m-ZrO₂, magnesium dopant on a zirconium site neighboring a hafnium dopant on a zirconium site, defect charge of 0; r2SCAN meta-GGA (remark: such values missed their lab check); initial-state O 1s BE shift vs. pristine bulk (one atom, 3.0 Å from defect center) -0.10 eV; initial-state O 1s BE shift vs. pristine bulk (one atom, 3.1 Å from defect center) -0.05 eV; initial-state O 1s core-level shift (CLS, binding-energy scale) from the perfect lattice for one atom in the shell 3.7 Å from the defect center, ranked 3rd of the shell's 3 site classes by decreasing value -0.09 eV; initial-state O 1s core-level binding energy shift relative to the pristine crystal for an atom 3.7 Å from the defect center (2nd highest value among 3 inequivalent site types at that distance) 1.87 eV; oxygen 1s initial-state core-level shift (CLS) in binding energy with respect to the pristine crystal, for the one atom with the highest value among 3 inequivalent types 3.7 Å from the center of the defect 2.24 eV